First-principles data

tetragonal Mn3Pt4 in No. 139 / PBE / volume per atom: 14.7 A^3/atom
orthorhombic NbOTe in No. 59 / r2SCAN+rVV10 / volume per atom: 20.9 A^3/atom